Calculated properties

formula, symmetry, case, functional, result
hexagonal GaN, -, "interstitial Ag, charge +2, spin 1/2, about Cs symmetry, nucleus: N with 3 Ga at 1.90 to 2.01 Å and 1 Ag at 2.07 Å, with the most spin", DFT-HSE06, ¹⁴N isotropic hyperfine coupling constant 26.2 MHz; nitrogen-14 anisotropic hyperfine parameter (A∥ − a)/2 30.2 MHz; ¹⁴N nuclear quadrupole coupling constant 4.08 MHz; nuclear quadrupole coupling asymmetry η 0.09; integrated spin magnetization in the atom's Voronoi volume 0.626 electrons; spin-up minus spin-down s occupation in the atom's PAW sphere 0.017 electrons
wurtzite AlN, P63mc, "Li on Al's site next to Zn on Al's site, charge -1, spin 1, about Cs symmetry, nucleus: N with 3 Al at 1.90 to 1.91 Å and 1 Li at 2.23 Å, with the most spin", PBEsol on HSE06 geometries, ¹⁴N isotropic hyperfine coupling constant 6.42 MHz; nitrogen-14 anisotropic hyperfine parameter (A∥ − a)/2 13.0 MHz; ¹⁴N nuclear quadrupole coupling constant 3.97 MHz; integrated spin magnetization in the atom's Voronoi volume 0.565 electrons
BN, F-43m, "Mg on B's site next to Si on B's site, charge +1, spin 1/2, about Cs symmetry, nucleus: N with 3 B at 1.53 to 1.54 Å and 1 Mg at 1.84 Å, with the most spin", DFT-HSE06, ¹⁴N isotropic hyperfine coupling constant 28.8 MHz; nitrogen-14 anisotropic hyperfine parameter (A∥ − a)/2 27.2 MHz; ¹⁴N nuclear quadrupole coupling constant 1.40 MHz; nuclear quadrupole coupling asymmetry η 0.04; integrated spin magnetization in the atom's Voronoi volume 0.478 electrons; spin-up minus spin-down s occupation in the atom's PAW sphere 0.017 electrons
beta-Si₃N₄, -, "Se-for-N substitution, charge +2, spin 1/2, on the N site with 3 Si at a mean 1.73 Å, about C3h symmetry, nucleus: N with 3 Si at 1.78 Å, 2.75 Å from the atom with the most spin, mean of 2 alike", DD-PBE0 on HSE06 geometries, ¹⁴N isotropic hyperfine coupling constant 19.9 MHz; nitrogen-14 anisotropic hyperfine parameter (A∥ − a)/2 10.0 MHz; ¹⁴N nuclear quadrupole coupling constant -1.00 MHz; integrated spin magnetization in the atom's Voronoi volume 0.184 electrons